DFT results

[SnF3(OH)3]2− in water, octahedral, spin multiplicity 1 by ωB97M-V/SMD//B3LYP-D4 with no outer waters -> Wiberg index W_Sn–F 0.41, WBI_min(Sn–OH) 0.54, Sn–OH Wiberg bond order (highest value) 0.56
[SnF2(OH)]⁻ anion in water, TPY-3 geometry, singlet spin state by ωB97M-V/SMD//B3LYP-D4 with no outer waters -> Wiberg index W_Sn–F 0.45, WBI(Sn–OH) 0.60
[SnF(OH)(H2O)2]⁰(aq), four-coordinate seesaw, total spin 0 by ωB97M-V/SMD//B3LYP-D4 with no outer waters -> Wiberg index W_Sn–F 0.48, WBI(Sn–OH) 0.63, Wiberg bond index between tin and the aqua ligand 0.20